Calculated properties

TiPd2Cu in I4/mmm
functional: vdW-DF3-opt2
electronic DOS in a window of about ±0.2 eV centered on the Fermi energy: 0.485 states/eV per atom
⟨vF⟩: 4.056 10⁵ m/s

VNb3 in Fm-3m, on the lattice of TiNb3
functional: PBEsol+SOC
electronic DOS in a window of about ±0.2 eV centered on the Fermi energy: 1.636 states/eV per atom
⟨vF⟩: 4.309 10⁵ m/s

NiPdZn2As2 in P-4m2
functional: HSE12s
electronic DOS in a window of about ±0.2 eV centered on the Fermi energy: 0.219 states/eV per atom
Hill-averaged shear modulus GH: 27.58 GPa
polycrystalline Young's modulus (Hill): 76.65 GPa
C11: 153.7 GPa
C12: 84.97 GPa
C13: 102.2 GPa

GaB2As2Sb in Imm2
functional: GGA-PBEsol
electronic DOS in a window of about ±0.2 eV centered on the Fermi energy: 0.185 states/eV per atom